First-principles data

Q: What does r²SCAN give for NbV$_{3}$O$_{8}$ in #6?
A: The N(E) within ~0.4 eV of E$_{F}$ is 0.232 states/eV per atom, the spin polarization around the Fermi energy is 98.10 % and the max. atomic spin moment m$_{s}$ is 1.478 μB.